DFT (r2SCAN) predicts that SrTiRuO6 (P2) has a net magnetization of 0.22 μ_B/atom. DFT (r2SCAN) gives Li₃PtO₄ (P2/c) a net magnetization of 0.00 μ_B/atom. DFT (r2SCAN) predicts that Rb2Pd4U6S17 (P4/mnc) has a net magnetization of 0.41 μ_B/atom. DFT (r2SCAN) predicts that Hf₃CoIrCuAl₃ (P6̄) has a net magnetization of 0.05 μ_B/atom. r²SCAN+U gives Pb₂Pu₂O₇ (Cm) a net magnetization of 0.55 μ_B/atom. r²SCAN+U gives KUPuBr₆ (P3̄1c) a net magnetization of 1.00 μ_B/atom. DFT (r2SCAN) predicts that VMoSb₄ (Cm) has a net magnetization of 0.00 μ_B/atom. DFT (r2SCAN) predicts that CaMnOSe (Cmc21) has a net magnetization of 0.00 μ_B/atom. DFT (r2SCAN) predicts that LaMgCoGa₂ (P4/mmm) has a net magnetization of 0.00 μ_B/atom. DFT (r2SCAN) gives Sc₂IrO₆ (P4₂/mnm) a net magnetization of 0.00 μ_B/atom. DFT (r2SCAN) predicts that Sc₅NiIr₄ (P4/mmm) has a net magnetization of 0.00 μ_B/atom. DFT (r2SCAN) gives MnNi₂Pd₆ (C2/m) a net magnetization of 0.86 μ_B/atom.